Calculated properties

WC-type MoN in P-6m2 (+1.2% shear strain between [11-20] and [0001]) was studied in MS0, where its N(E) within ~0.2 eV of EF equals 0.526 states/eV per atom, its Fermi velocity averaged over the Fermi surface equals 6.567 10⁵ m/s, its strain-induced change in total energy equals 0.567 meV atom⁻¹ and its shear stress σs equals 1.415 GPa.
As measured, Fe3Al (Fm-3m) has an ordered moment of 2.2 μB (for Fe, Fe site with eight Fe neighbours). Fe3Al in Fm-3m was studied in SCAN, where its N(E) within ~0.2 eV of EF equals 0.989 states/eV per atom, its Fermi velocity averaged over the Fermi surface equals 2.870 10⁵ m/s, its spin polarization P close to the Fermi level equals -64.76 % and its maximum local spin moment equals 2.570 Bohr magnetons.
Within r2SCAN+rVV10, W2NiAl3 in R-3m is found to have a N(E) within ~0.2 eV of EF of 0.395 states/eV per atom.
PtCd in P4/nmm was studied in HSE06, where its N(E) within ~0.2 eV of EF equals 0.353 states/eV per atom.